DFT results

When P bound to the Mo vacancy in Mo3 Si1 (Pm-3n, No. 223) (6 Mo and 3 Si around the P atom, energy to form the vacancy counted, P2 gas as the P source, removed Mo placed in a pure Mo reservoir) is calculated with RPBE on rescaled r2SCAN geometries (remark: not checked against measurements), the solution energy (without zero-point energy) is 0.55 eV and the solution energy (with zero-point energy from r2SCAN) is 0.58 eV. When SiH2I2* → SiHI2* + H* on CoSi(100) (Co/Si-terminated) with 1.3 nm⁻² of preadsorbed N,N'-diisopropylacetamidinate (1.56 nm² cell, iPr-amd: N,N'-diisopropylacetamidinate) is calculated with rev-vdW-DF2, the Si-H distance in the transition state (breaking bond) is 2.61 Å, the magnitude of the transition state's imaginary frequency (rigid slab) is 410 cm-1, the net Bader charge on the adsorbate in the transition state is -0.39 e and the zero-point correction to the forward barrier is -0.06 eV. When the reaction O-H* + O-Sb(NMe2)2* → (O)2Sb(NMe2)* + HNMe2 (later ligand exchange; following O-H* + Sb(NMe2)3 → O-Sb(NMe2)2* + HNMe2; the grafted Sb is bonded to one O of the surface) on amorphous SiO2 with an areal OH density of 4.1 groups/nm² (surface supercell of 1.45 nm²) is calculated with transition-state theory on ωB97M-V//r2SCAN+rVV10 (remark: r2SCAN+rVV10 missed its lab check on barriers; may be largely strain; one patch of a glass that a learned potential made; the products lie above the transition state), the log10 of the rate constant of crossing the barrier in s⁻¹ (100 °C) is 9.4, the log10 of the rate constant of crossing the barrier in s⁻¹ (200 °C) is 10.0, the log10 of the rate constant of crossing the barrier in s⁻¹ (300 °C) is 10.4 and the log10 of the rate constant of crossing the barrier in s⁻¹ (400 °C) is 10.7. We ran ωB97M-V/C-PCM//B3LYP-D4 on aqueous Zr-O scission with HF2⁻ as the etching species (Zr(OH)3-OZr(OH)3 cluster for ZrO2) (2 additional explicit H₂O, etchant at 1 mol L⁻¹, path starting with binding of the new group at the metal center) (remark: this method missed its lab check; the metal has fewer neighbors than in many solids, so may react far more easily than its film; the metal may hold too few waters; ωB97M-V's barriers on metals are below measured ones; forms with a further bridge, which can be much lower, were left out) and found that its Gibbs energy barrier at 25 °C (largest rise from the reactants or any minimum reached first) is 66.4 kJ/mol and its log10 of the Eyring rate per bond in s⁻¹ (25 °C, 1 mol/L of etchant) is 1.2.